Within DFT-HSE06, a nitrogen–hydrogen defect pair (N_O–H_i) in baddeleyite (ZrO2) (charge -1, spin 1/2, on the O site with 3 Zr at a mean 2.09 Å, about C1 symmetry, nucleus: Zr with 7 O at 2.05 to 2.30 Å, 5.77 Å from the atom with the most spin) (remark: hardly checked against measurements for such a metal; this charge is never the stable one; the orbital term is left out, and may be large; the isotropic part lacks core polarization) is found to have an axial ⁹¹Zr hyperfine coupling b (A∥ = a + 2b) of 0.46 MHz.

Within DFT-HSE06, an aluminum dopant on a zirconium site (Al_Zr) in HfZrO4 [Pc, No. 7] (polar orthorhombic phase, Hf and Zr in alternate (001) planes, charge 0, spin 1/2, about C1 symmetry, nucleus: Zr with 7 O at 2.03 to 2.31 Å, 4.79 Å from the atom with the most spin) (remark: a lower, rearranged state exists; the isotropic part lacks core polarization) is found to have an axial ⁹¹Zr hyperfine coupling b (A∥ = a + 2b) of -0.63 MHz.